First-principles data

1. Fe$_{2}$Co$_{5}$Si (space group Pbam), neutral silicon antisite on the iron site, 32-atom cell: LDA density of states within about 0.4 eV of the Fermi level 0.929 states/eV per atom, spin polarisation near the Fermi level -25.12 %, net spin moment of the cell 39.4 μB, largest spin moment on one atom 2.551 μB